First-principles data

* clean (0001) surface of ruthenium, reaction Ru(acac)2(CO)2 → Ru(acac)2(CO)* + CO* (Ru(acac)2(CO)2 = bis(acetylacetonato)dicarbonylruthenium), supercell area of 1.57 nm²: r2SCAN+rVV10 Bader charge of the reacting C atom at the transition state 0.86 e